Calculations on 6H-silicon carbide (P63mc starting geometry (form 2)) with rSCAN yield an energy difference ΔE with respect to the zincblende phase of -0.54 meV per atom. Calculations on Mg3ZnN (magnesium zinc nitride) (Pm-3m) with GGA-PBE yield an E_form of -0.33 eV per atom.